DFT results

crystal  space group  case  theory  remark  largest spin moment on one atom [μB]
Cs2PuCl6  P-3m1  -  DFT-r2SCAN  -  4.285
Cs2NaCrF6  Fm-3m  -  DFT-HSE06  -  2.596
LiRaFeF6  P312  -  DFT-r2SCAN  -  4.168
CsUAuTe3  Cmcm  (110) face, film 4.2 angstroms in thickness  DFT (LDA)  -  2.108
CaVAs2O8  C2/m  -  HSEsol  -  0.850
MgVO3  Cmcm  -  DD-PBE0  -  1.023
CuTiO3 (copper titanate)  P-1  -  N12  -  0.495
MnSbO4  P2/c  -  HISS  -  3.497
Fe2HfF8  I-42m  (110) surface, 10.4 Å film  r²SCAN+rVV10  -  3.559
BaTi2AlO6  Cm  -  r²SCAN+rVV10  -  0.640
Na3Fe3Se6HO23  P1  -  LDA+U  -  4.087
CrTe2I  C2/m  2D sheet, N = 2 layers  r²SCAN+rVV10  -  3.332
VAl4O7  Cmcm  -  DFT-r2SCAN  -  2.405
CaIrO4  P21/c  -  HSEsol  -  0.418
KRbReBr6  F-43m  -  LDA (VWN)  not the ground state  1.869
Cs2InCrI2Cl4  I4/mmm  -  DFT-HSE06  -  2.994